DFT-PBEsol run on LuMg2Ni (Fm-3m) finished: calculated bandgap energy = 0.00 eV